{"formula": "m-hafnium(IV) oxide", "case": "Sn-for-Hf substitution, charge state -2", "xc": "r2SCAN", "remark": "such values missed their lab check", "O 1s XPS binding energy shift from the pristine host (initial-state approximation, one atom 2.1 Å away from the defect center) [eV]": -0.51, "O 1s XPS binding energy shift from the pristine host (initial-state approximation, one atom 2.2 Å away from the defect center) [eV]": -0.69, "O 1s XPS binding energy shift from the pristine host (initial-state approximation, one atom 2.3 Å away from the defect center) [eV]": -0.53, "initial-state O 1s ΔBE referenced to the defect-free host (1 atom, distance to defect center 2.5 Å, algebraic minimum over 2 nonequivalent sites at that distance) [eV]": -0.80, "initial-state O 1s core-level shift (CLS, binding-energy scale) from pristine bulk for one atom in the shell 2.5 Å from the defect center, higher in value of the shell's 2 site classes [eV]": -0.67, "initial-state O 1s core-level binding-energy shift relative to the perfect crystal, averaged over 2 atoms 2.6 Å from the defect center [eV]": -0.85}